DFT results

PBE+D3(BJ) run on ordered MoS1.5Te0.5 [P3m1], neutral interstitial O (O_i), 24-atom cell, μi = μi(pure element) finished: E_f = 0.98 eV